Q: What does PBEsol give for LiFeBiNbO₆ (space group Pm) (remark: doubtful)?
A: The orientationally averaged effective hole mass (harmonic average) is 3.534 mₑ.

Q: What does PET-MAD-S 1.6 (machine-learned potential) give for tetragonal SrSnO₃?
A: The relative total energy (Pm3̄m phase taken as zero) is -26.32 meV atom⁻¹.

Q: What does PBEsol give for Cd₄Hg₂SeS₅ (space group P3m1) (+3% biaxial strain parallel to (112̄0))?
A: The out-of-plane strain normal to (112̄0) is -2.951 %.

Task: estimate the LDA result for alpha-NiS (space group P6₃/mmc) (keeping the NiAs lattice).
Answer: magnetization M 0.00 μ_B/atom

Task: estimate the PBEsol result for Nb2SSe2Te (space group P3m1) (on the lattice of Mo2SSe2Te).
Answer: DOS near E_F (about ±0.2 eV) 1.144 states/eV per atom

Task: estimate the optB88-vdW result for PtNiGe₂ (space group P2₁/m) (-1.5% biaxial strain parallel to (001)).
Answer: computed VBM–CBM gap 0.00 eV

Task: estimate the revTPSS result for TaOsInZn (space group P4mm) (at 8 GPa).
Answer: DOS near E_F (about ±0.2 eV) 0.635 states/eV per atom and avg. Fermi velocity v_F 4.386 10⁵ m/s

Q: What does PBE give for Ba₂ScTaO₆ (space group Pmm2) (+3% [100] uniaxial strain, lateral dimensions fixed) (remark: doubtful)?
A: The orientationally averaged effective hole mass (harmonic average) is 1.778 mₑ.

Task: estimate the PBEsol result for CaCu5-type YCo₅ (-0.5% biaxial strain parallel to (0001)).
Answer: DOS near E_F (about ±0.2 eV) 1.567 states/eV per atom, spin polarisation of the electronic states near the Fermi level -75.58 %, highest spin magnetic moment among all atomic sites 1.449 Bohr magnetons, strain-induced change in total energy 0.496 meV atom⁻¹ and mean in-plane stress σ_∥ (positive = tensile) -1.337 GPa
Experimentally, unstrained YCo5 (CaCu5 type, P6/mmm) has an ordered moment of 1.77 μB (for Co, 2c site, neutron diffraction).

Task: estimate the PBE result for InBPAs (space group Pmm2) (remark: without LO-TO splitting).
Answer: highest-frequency Γ mode without LO–TO splitting 590 1/cm

Q: What does PET-OMat-S (machine-learned potential) give for TiMoAl₄ (space group Amm2) (+2% biaxial strain parallel to (010))?
A: The volume is 15.8 Å³/atom.

Q: What does MACE-MPA-0 (machine-learned potential) give for Sr2TiMoS6 (space group I4/m)?
A: The modulus of rigidity (Hill average) is 27.10 GPa, the Young's modulus (Voigt–Reuss–Hill average) is 72.23 GPa, the C11 is 108.3 GPa, the C12 is 58.35 GPa, the C13 is 57.00 GPa and the C33 is 89.89 GPa.